First-principles data

Crystal  Case  Method  Remark  Shortest pseudocubic lattice parameter [angstrom]  Intermediate pseudo-cubic cell parameter [angstrom]  Long-axis lattice parameter of the pseudocubic cell [angstrom]
orthorhombic antipolar ZrO₂ (space group No. 61, Pbca) containing titanium on 6.25% of its cation sites  epitaxial constraint: polar phase (111), biaxial strain -1%, orientation of lowest energy for this phase, 1 SQS, Zr₃₀Ti₂O₆₄  r2SCAN+rVV10  not checked against measurements  5.000  5.052  5.231
orthorhombic antipolar HfO₂ (space group No. 61, Pbca) containing tin on 6.25% of its cation sites  fully relaxed Hf₃₀Sn₂O₆₄ supercell, one special quasi-random structure  GGA-PBEsol  not checked against measurements  4.992  5.047  5.217
t-phase Hf₀.₅Zr₀.₅O₂ (P42/nmc) with 6.25% Y (cation-site basis) and 1.56% compensating O vacancies (O-site basis)  epitaxial constraint: polar phase (111), biaxial strain +2%, orientation of lowest energy for this phase, 1 SQS, Hf₁₅Zr₁₅Y₂O₆₃  GGA-PBEsol  not checked against measurements; the tetragonal cell is distorted, and is tetragonal only on average  5.099  5.120  5.214
tetragonal (P42/nmc) ZrO2 with uncompensated vacancies on 1.56% of the O sites  clamped to the polar phase's (111) plane at -2% biaxial strain, in its own lowest orientation, Zr32O63 cell  LDA  not checked against measurements  5.006  5.007  5.107
tetragonal (P42/nmc) HfO2 with Sr on 3.12% of the cation sites and compensating vacancies on 1.56% of the O sites  clamped to the polar phase's (111) plane at -3% biaxial strain, in its own lowest orientation, one quasi-random Hf31SrO63 cell  GGA-PBEsol  not checked against measurements; the tetragonal cell is distorted, and is tetragonal only on average  5.092  5.099  5.213
HfO₂ in the antipolar orthorhombic Pbca structure with a non-compensated O vacancy content of 1.56% (per O site)  coherent with the polar phase's (111) plane at 0% biaxial strain, in its own energetically preferred orientation, Hf₃₂O₆₃ simulation cell  LDA  not checked against measurements  4.958  4.991  5.179
monoclinic (P21/c) Hf0.5Zr0.5O2 with S on 3.12% of the anion sites  stress-free, one quasi-random Hf16Zr16O62S2 cell  r²SCAN  not checked against measurements  5.149  5.263  5.266
HfO₂ in the polar orthorhombic Pca2_1 phase  epitaxially strained to the (001) plane of the polar phase at -1% biaxial strain, in its own lowest-energy orientation  LDA  not checked against measurements  4.928  5.032  5.131
m-ZrO₂ (space group P21/c) with substitutional La at 3.12% of cation sites and Cl at 1.56% of anion sites  fully relaxed Zr₃₁LaO₆₃Cl supercell, one special quasi-random structure  LDA  not checked against measurements  5.111  5.226  5.231
P42/nmc-phase Hf₀.₅Zr₀.₅O₂ with 6.25% Y and 6.25% Gd cation substitution, compensated by vacancies on 3.12% of the O sites  fully relaxed Hf₁₄Zr₁₄Y₂Gd₂O₆₂ supercell, one special quasi-random structure  r2SCAN+rVV10  not checked against measurements; the tetragonal cell is distorted, and is tetragonal only on average; nearer to cubic than to tetragonal  5.120  5.131  5.133
tetragonal (P42/nmc) Hf0.5Zr0.5O2 with Tb on 12.5% of the cation sites and compensating vacancies on 3.12% of the O sites  stress-free, one quasi-random Hf14Zr14Tb4O62 cell  LDA  not checked against measurements; the tetragonal cell is distorted, and is tetragonal only on average; nearer to cubic than to tetragonal  5.070  5.078  5.080
t-phase HfO₂ (P42/nmc) with 3.12% Mg (cation-site basis) and 1.56% compensating O vacancies (O-site basis)  epitaxial constraint: polar phase (001), biaxial strain -3%, orientation of lowest energy for this phase, 1 SQS, Hf₃₁MgO₆₃  LDA  not checked against measurements; the tetragonal cell is distorted, and is tetragonal only on average  4.826  5.019  5.172
tetragonal (P42/nmc) HfO2 with Sn on 18.8% of the cation sites  stress-free, one quasi-random Hf26Sn6O64 cell  LDA  not checked against measurements; the tetragonal cell is distorted, and is tetragonal only on average  5.016  5.029  5.166
P42/nmc-phase ZrO₂ (tetragonal)  epitaxially strained to the (011) plane of the polar phase at 0% biaxial strain, in its own lowest-energy orientation  r²SCAN  not checked against measurements  5.086  5.086  5.286
antipolar orthorhombic (Pbca) ZrO2 with Sr on 3.12% of the cation sites and compensating vacancies on 1.56% of the O sites  clamped to the polar phase's (001) plane at -2% biaxial strain, in its own lowest orientation, one quasi-random Zr31SrO63 cell  LDA  not checked against measurements  4.921  5.118  5.231
polar Pca2₁ phase of HfO₂ with 6.25 cat.% Ce  epitaxial constraint: polar phase (111), biaxial strain -3%, orientation of lowest energy for this phase, 1 SQS, Hf₃₀Ce₂O₆₄  r2SCAN+rVV10  not checked against measurements  5.006  5.027  5.177
lutetium-doped HfO₂, monoclinic P21/c polymorph, 6.25% cation-site substitution, 1.56% of O sites vacant as compensation  fully relaxed Hf₃₀Lu₂O₆₃ supercell, one special quasi-random structure  LDA  not checked against measurements  5.066  5.149  5.227
orthorhombic antipolar Hf₀.₅Zr₀.₅O₂ (space group No. 61, Pbca) containing silicon on 6.25% of its cation sites  epitaxial constraint: polar phase (001), biaxial strain +1%, orientation of lowest energy for this phase, 1 SQS, Hf₁₅Zr₁₅Si₂O₆₄  GGA-PBEsol  not checked against measurements  4.936  5.068  5.336
ZrO₂:Y,F (antipolar Pbca, Y = 12.5% of cations, F = 6.25% of anions)  fully relaxed Zr₂₈Y₄O₆₀F₄ supercell, one special quasi-random structure  GGA-PBEsol  not checked against measurements  5.073  5.125  5.271
vacancy-compensated Mg-doped Pca2₁ ZrO₂, Mg on 3.12% of cation sites and vacancies on 1.56% of O sites  epitaxial constraint: polar phase (001), biaxial strain -3%, orientation of lowest energy for this phase, 1 SQS, Zr₃₁MgO₆₃  LDA  not checked against measurements  4.864  5.047  5.269
tetragonal (P42/nmc) Hf0.5Zr0.5O2 with Al on 6.25% of the cation sites and compensating vacancies on 1.56% of the O sites  stress-free, one quasi-random Hf15Zr15Al2O63 cell  HSE  not checked against measurements; the tetragonal cell is distorted, and is tetragonal only on average  5.068  5.068  5.218
tetragonal (P42/nmc) ZrO2 with Ba on 6.25% of the cation sites and W on 6.25% of the cation sites  stress-free, one quasi-random Zr28Ba2W2O64 cell  GGA-PBEsol  not checked against measurements; the tetragonal cell is distorted, and is tetragonal only on average  5.130  5.154  5.227
monoclinic (P21/c) ZrO2 with Ga on 6.25% of the cation sites and compensating vacancies on 1.56% of the O sites  clamped to the polar phase's (111) plane at +3% biaxial strain, in its own lowest orientation, one quasi-random Zr30Ga2O63 cell  GGA-PBEsol  not checked against measurements  4.983  5.153  5.321
tetragonal (P42/nmc) Hf0.5Zr0.5O2 with Ge on 6.25% of the cation sites  clamped to the polar phase's (001) plane at +2% biaxial strain, in its own lowest orientation, one quasi-random Hf15Zr15Ge2O64 cell  LDA  not checked against measurements; the tetragonal cell is distorted, and is tetragonal only on average  4.979  5.076  5.318
Ga,F-codoped t-ZrO₂ (P42/nmc) with 6.25% Ga on the cation sublattice and 3.12% F on the anion sublattice  fully relaxed Zr₃₀Ga₂O₆₂F₂ supercell, one special quasi-random structure  r2SCAN+rVV10  not checked against measurements  5.076  5.077  5.220
dysprosium-doped HfO₂, monoclinic P21/c polymorph, 6.25% cation-site substitution, 1.56% of O sites vacant as compensation  fully relaxed Hf₃₀Dy₂O₆₃ supercell, one special quasi-random structure  GGA-PBEsol  not checked against measurements  5.133  5.185  5.298
monoclinic Hf₀.₅Zr₀.₅O₂, space group P21/c, with Ti substituted on 6.25% of the cation sublattice  epitaxial constraint: polar phase (111), biaxial strain -2%, orientation of lowest energy for this phase, 1 SQS, Hf₁₅Zr₁₅Ti₂O₆₄  LDA  not checked against measurements; the monoclinic phase is strongly distorted  4.982  5.094  5.285
monoclinic P21/c Hf₀.₅Zr₀.₅O₂ co-doped with Gd (6.25%) and Ta (6.25%) on the cation sublattice  fully relaxed Hf₁₄Zr₁₄Gd₂Ta₂O₆₄ supercell, one special quasi-random structure  HSE  not checked against measurements  5.154  5.197  5.329
Ge-doped monoclinic Hf₀.₅Zr₀.₅O₂ (P21/c) with 3.12% of cation sites doped and uncompensated O vacancies on 3.12% of O sites  fully relaxed Zr₁₆Hf₁₅GeO₆₂ supercell, one special quasi-random structure  LDA  not checked against measurements  5.071  5.143  5.250
zirconium-doped HfO₂ in the monoclinic P21/c structure (50% of cation sites, layer-by-layer filling of adjoining cation planes perpendicular to the ferroelectric phase's a axis)  Hf₁₆Zr₁₆O₆₄ periodic cell, no epitaxial constraint, relaxed lattice  GGA-PBEsol  -  5.112  5.194  5.283
tetragonal (P42/nmc) ZrO₂ co-doped with 3.12 at.% Mg and 3.12 at.% Mo (cation basis)  fully relaxed Zr₃₀MgMoO₆₄ supercell, one special quasi-random structure  r²SCAN  not checked against measurements  5.091  5.093  5.224
vacancy-compensated Ca-doped Pca2₁ HfO₂, Ca on 3.12% of cation sites and vacancies on 1.56% of O sites  epitaxial constraint: polar phase (111), biaxial strain +2%, orientation of lowest energy for this phase, 1 SQS, Hf₃₁CaO₆₃  LDA  not checked against measurements  5.024  5.047  5.227